Formula, Space group, Method, Result
Sc6TeO12, R-3, DFT (r2SCAN), Sc-projected mean phonon frequency 279 cm⁻¹; Te-projected mean phonon frequency 265 cm⁻¹; O-projected mean phonon frequency 451 cm⁻¹
CsCoScSe3, Cmcm, r2SCAN+rVV10, Cs-projected mean phonon frequency 60 cm⁻¹; Co-projected mean phonon frequency 178 cm⁻¹; Sc-projected mean phonon frequency 186 cm⁻¹; Se-projected mean phonon frequency 141 cm⁻¹
LiTaF6, R-3, DFT (r2SCAN), Li-projected mean phonon frequency 332 cm⁻¹; Ta-projected mean phonon frequency 178 cm⁻¹; F-projected mean phonon frequency 313 cm⁻¹
Ba3CrNb2O9, P-3m1, r2SCAN+U, average phonon frequency 309 cm⁻¹; Debye characteristic temperature from the first moment of the phonon spectrum 593 K; largest phonon band gap 49 cm⁻¹; ZPE 57.4 meV/atom; cV(298 K) 0.384 J/(g K)
trirutile Ta2VO6, -, r2SCAN+U, Ta-projected mean phonon frequency 167 cm⁻¹; V-projected mean phonon frequency 256 cm⁻¹; O-projected mean phonon frequency 453 cm⁻¹
FeSbO2F2, C2/c, r2SCAN+U, Fe-projected mean phonon frequency 263 cm⁻¹; Sb-projected mean phonon frequency 161 cm⁻¹; O-projected mean phonon frequency 427 cm⁻¹; F-projected mean phonon frequency 284 cm⁻¹
ZnAs, P-1, DFT (r2SCAN), Zn-projected mean phonon frequency 133 cm⁻¹; As-projected mean phonon frequency 164 cm⁻¹
Ag3Hf2F14, P-1, DFT (r2SCAN), Ag-projected mean phonon frequency 152 cm⁻¹; Hf-projected mean phonon frequency 167 cm⁻¹; F-projected mean phonon frequency 281 cm⁻¹
Sr2Ag2ZrS5, C2/m, DFT (r2SCAN), Ag-projected mean phonon frequency 69 cm⁻¹; Sr-projected mean phonon frequency 110 cm⁻¹; Zr-projected mean phonon frequency 140 cm⁻¹; S-projected mean phonon frequency 219 cm⁻¹
Ba2ScGaS5, Cmc21, r2SCAN+rVV10, Ba-projected mean phonon frequency 93 cm⁻¹; Sc-projected mean phonon frequency 207 cm⁻¹; Ga-projected mean phonon frequency 173 cm⁻¹; S-projected mean phonon frequency 226 cm⁻¹
SrYCuTe2Se, Cmcm, r2SCAN+rVV10, Sr-projected mean phonon frequency 97 cm⁻¹; Y-projected mean phonon frequency 137 cm⁻¹; Cu-projected mean phonon frequency 103 cm⁻¹; Te-projected mean phonon frequency 104 cm⁻¹; Se-projected mean phonon frequency 141 cm⁻¹
A15 Cr3Ir, -, DFT (r2SCAN), Cr-projected mean phonon frequency 219 cm⁻¹; Ir-projected mean phonon frequency 125 cm⁻¹
Nb4Co2C, Fd-3m, DFT (r2SCAN), Nb-projected mean phonon frequency 187 cm⁻¹; Co-projected mean phonon frequency 173 cm⁻¹; C-projected mean phonon frequency 599 cm⁻¹
Y3Zn11, Immm, DFT (r2SCAN), Y-projected mean phonon frequency 131 cm⁻¹; Zn-projected mean phonon frequency 138 cm⁻¹
ordered Ba0.5Sr0.25Ca0.25O, P2/m, DFT (r2SCAN), Ba-projected mean phonon frequency 101 cm⁻¹; Sr-projected mean phonon frequency 142 cm⁻¹; Ca-projected mean phonon frequency 180 cm⁻¹; O-projected mean phonon frequency 266 cm⁻¹
CsErSiS4, P212121, r2SCAN+rVV10, Cs-projected mean phonon frequency 56 cm⁻¹; Er-projected mean phonon frequency 99 cm⁻¹; Si-projected mean phonon frequency 405 cm⁻¹; S-projected mean phonon frequency 247 cm⁻¹
Ba3Zr2VO9, C2/m, r2SCAN+U, Ba-projected mean phonon frequency 107 cm⁻¹; Zr-projected mean phonon frequency 230 cm⁻¹; V-projected mean phonon frequency 292 cm⁻¹; O-projected mean phonon frequency 372 cm⁻¹
KPF6, R-3, DFT (r2SCAN), K-projected mean phonon frequency 107 cm⁻¹; P-projected mean phonon frequency 623 cm⁻¹; F-projected mean phonon frequency 385 cm⁻¹
CaScAlSiO6, P21/c, DFT (r2SCAN), Ca-projected mean phonon frequency 206 cm⁻¹; Sc-projected mean phonon frequency 301 cm⁻¹; Al-projected mean phonon frequency 484 cm⁻¹; Si-projected mean phonon frequency 587 cm⁻¹; O-projected mean phonon frequency 486 cm⁻¹
MnCr(PO4)2, P21/m, r2SCAN+U, Mn-projected mean phonon frequency 270 cm⁻¹; Cr-projected mean phonon frequency 302 cm⁻¹; P-projected mean phonon frequency 634 cm⁻¹; O-projected mean phonon frequency 529 cm⁻¹
Ti2Ni-type Mg2Pd, -, DFT (r2SCAN), Mg-projected mean phonon frequency 218 cm⁻¹; Pd-projected mean phonon frequency 103 cm⁻¹
HgBeS2, I-42d, DFT (r2SCAN), Hg-projected mean phonon frequency 61 cm⁻¹; Be-projected mean phonon frequency 467 cm⁻¹; S-projected mean phonon frequency 266 cm⁻¹
Y6PtO12, R-3, DFT (r2SCAN), Y-projected mean phonon frequency 183 cm⁻¹; Pt-projected mean phonon frequency 196 cm⁻¹; O-projected mean phonon frequency 403 cm⁻¹
BeS, P42/mnm, DFT (r2SCAN), Be-projected mean phonon frequency 497 cm⁻¹; S-projected mean phonon frequency 288 cm⁻¹
CsPaOS2, P21/m, r2SCAN+rVV10, Cs-projected mean phonon frequency 62 cm⁻¹; Pa-projected mean phonon frequency 116 cm⁻¹; O-projected mean phonon frequency 364 cm⁻¹; S-projected mean phonon frequency 210 cm⁻¹
Heusler Rh2MnGe, Fm-3m, DFT (r2SCAN), Rh-projected mean phonon frequency 153 cm⁻¹; Mn-projected mean phonon frequency 226 cm⁻¹; Ge-projected mean phonon frequency 167 cm⁻¹
Sm3WO6(BO3), P63, DFT (r2SCAN), Sm-projected mean phonon frequency 139 cm⁻¹; W-projected mean phonon frequency 201 cm⁻¹; B-projected mean phonon frequency 915 cm⁻¹; O-projected mean phonon frequency 460 cm⁻¹
SrBi2O3(TeO3), R3, DFT (r2SCAN), Sr-projected mean phonon frequency 135 cm⁻¹; Bi-projected mean phonon frequency 105 cm⁻¹; Te-projected mean phonon frequency 176 cm⁻¹; O-projected mean phonon frequency 341 cm⁻¹
Ba2LaSbO6, R-3, DFT (r2SCAN), Ba-projected mean phonon frequency 91 cm⁻¹; La-projected mean phonon frequency 154 cm⁻¹; Sb-projected mean phonon frequency 243 cm⁻¹; O-projected mean phonon frequency 364 cm⁻¹
RbK2Zn2F7, I4/mmm, DFT (r2SCAN), Rb-projected mean phonon frequency 107 cm⁻¹; K-projected mean phonon frequency 131 cm⁻¹; Zn-projected mean phonon frequency 194 cm⁻¹; F-projected mean phonon frequency 243 cm⁻¹
MgPd2, Pnma, DFT (r2SCAN), Mg-projected mean phonon frequency 251 cm⁻¹; Pd-projected mean phonon frequency 124 cm⁻¹
NaLi2LaP2, P-3m1, DFT (r2SCAN), Na-projected mean phonon frequency 178 cm⁻¹; Li-projected mean phonon frequency 334 cm⁻¹; La-projected mean phonon frequency 104 cm⁻¹; P-projected mean phonon frequency 215 cm⁻¹